When trigonal Eu$_{2}$In$_{6}$Cd (No. 164) is calculated with DFT-HSE06, the total magnetic moment per atom is 1.60 Bohr magnetons per atom.

When monoclinic Fe$_{2}$CoNi$_{3}$ (No. 10) is calculated with optB88-vdW+SOC, the total magnetic moment per atom is 1.47 Bohr magnetons per atom.

When tetragonal FeNi$_{2}$Ga (No. 123) (at p = 2.5 GPa) is calculated with rVV10, the total magnetic moment per atom is 0.76 Bohr magnetons per atom. Measurements on FeNi2Ga (orthorhombic martensite) at ambient pressure find a saturation moment per atom of 0.792 μB (5 K).

We ran DFT (LDA) on CdMnSi (P4/nmm) (on the lattice of MgMnSi) and found that its total magnetic moment per atom is 0.56 Bohr magnetons per atom.

When monoclinic HfMoSn$_{2}$Se$_{8}$ (No. 12) ((010) plane strained biaxially by -2.25%) is calculated with mBEEF, the total magnetic moment per atom is 0.17 Bohr magnetons per atom.

We ran DFT-PBEsol on tetragonal Cr$_{2}$NiAu (No. 123) (-1.2% [110] uniaxial strain) and found that its total magnetic moment per atom is 0.00 Bohr magnetons per atom.

We ran MGGAC on tetragonal NpPt$_{2}$Ge$_{2}$ (No. 139) (remark: not the ground state) and found that its total magnetic moment per atom is 0.90 Bohr magnetons per atom.

We ran BLYP+U on monoclinic Mg$_{2}$Cr$_{2}$O$_{7}$ (No. 12) (120-degree spiral spin configuration) and found that its total magnetic moment per atom is 0.00 Bohr magnetons per atom.

When a nanosheet of chromium diselenide is calculated with DFT-PBEsol (remark: not the ground state), the total magnetic moment per atom is 0.71 Bohr magnetons per atom.

When V2MoS2Se4 (P3m1) is calculated with DFT (LDA), the total magnetic moment per atom is 0.00 Bohr magnetons per atom.

When hexagonal Co$_{5}$Al (No. 189) ((0001) plane strained biaxially by -1%) is calculated with DFT-r2SCAN, the total magnetic moment per atom is 1.37 Bohr magnetons per atom.

When tetragonal GdNiO$_{2}$ (No. 123) (at p = 12 GPa) is calculated with DFT-PBEsol, the total magnetic moment per atom is 1.72 Bohr magnetons per atom.

We ran DFT-r2SCAN on tetragonal ScTiMn$_{2}$ (No. 123) (remark: doubtful) and found that its total magnetic moment per atom is 1.19 Bohr magnetons per atom.

When monoclinic FeV$_{2}$TeS$_{5}$ (No. 8) is calculated with r2SCAN+rVV10, the total magnetic moment per atom is 0.23 Bohr magnetons per atom.

When tetragonal BaFeO$_{2}$H (No. 123) (120-degree spiral spin configuration) is calculated with DFT-HSE06, the total magnetic moment per atom is 0.00 Bohr magnetons per atom.

When tetragonal Gd$_{2}$CrO$_{6}$ (No. 121) is calculated with DFT-PBEsol, the total magnetic moment per atom is 1.56 Bohr magnetons per atom.

When trigonal Ti$_{3}$Ta$_{2}$AlC$_{2}$ (No. 156) (lattice parameters set to Zr$_{3}$Ta$_{2}$AlC$_{2}$ values) is calculated with TASK, the total magnetic moment per atom is 0.14 Bohr magnetons per atom.

We ran rVV10 on rhombohedral Na$_{2}$OsCl$_{6}$ (No. 148) ((0001) plane strained biaxially by -0.5%) and found that its total magnetic moment per atom is 0.22 Bohr magnetons per atom.

When monoclinic Na$_{2}$AuCoO$_{4}$ (No. 6) (at p = 2 GPa) is calculated with DD-r2SCANH, the total magnetic moment per atom is 0.00 Bohr magnetons per atom.

When TmAuGe (P63mc) is calculated with HISS, the total magnetic moment per atom is 0.67 Bohr magnetons per atom.

When rhombohedral TaMo$_{3}$O$_{8}$ (No. 148) (lattice parameters set to TaRu$_{3}$O$_{8}$ values) is calculated with DFT-HSE06, the total magnetic moment per atom is 0.58 Bohr magnetons per atom.

When ε-triiron nitride (↑↑ spin arrangement) is calculated with vdW-DF2, the total magnetic moment per atom is 1.55 Bohr magnetons per atom. As measured, Fe3N (P6322) has a saturation moment per atom of 1.51 μB (average per Fe atom).

We ran optB86b-vdW on orthorhombic MoFeGa (No. 44) (↑↑ spin arrangement) and found that its total magnetic moment per atom is 0.00 Bohr magnetons per atom.

When monoclinic VSn$_{2}$S$_{2}$Se$_{4}$ (No. 12) (lattice parameters set to TaSn$_{2}$S$_{2}$Se$_{4}$ values) is calculated with rev-vdW-DF2, the total magnetic moment per atom is 0.08 Bohr magnetons per atom.

We ran DFT (LDA) on Fe5Al3 (Cmmm) (-1.5% uniaxial strain along [001]) and found that its total magnetic moment per atom is 0.39 Bohr magnetons per atom.

We ran DFT (LDA) on trigonal CrVHfN$_{3}$ (No. 156) and found that its total magnetic moment per atom is 0.35 Bohr magnetons per atom.

We ran DFT-r2SCAN on tetragonal ScTi$_{2}$Cr$_{3}$ (No. 123) ((001) plane strained biaxially by +3.6%) (remark: doubtful) and found that its total magnetic moment per atom is 0.15 Bohr magnetons per atom.

When tetragonal MgCo$_{2}$Ge (No. 123) is calculated with mBEEF, the total magnetic moment per atom is 0.12 Bohr magnetons per atom.

When tetragonal Cu$_{2}$MnGeS$_{4}$ (No. 121) is calculated with PBEsol+SOC, the total magnetic moment per atom is 0.62 Bohr magnetons per atom.

We ran DFT-PBEsol on cubic Y$_{2}$V$_{2}$O$_{7}$ (No. 227) (+2.25% (111) biaxial strain, out-of-plane dimension fixed) and found that its total magnetic moment per atom is 0.18 Bohr magnetons per atom.

When monoclinic MoPt$_{2}$Se$_{6}$ (No. 12) is calculated with rev-vdW-DF2, the total magnetic moment per atom is 0.20 Bohr magnetons per atom.

When rhombohedral CuCrTe$_{2}$ (No. 166) is calculated with DFT-HSE06, the total magnetic moment per atom is 0.75 Bohr magnetons per atom.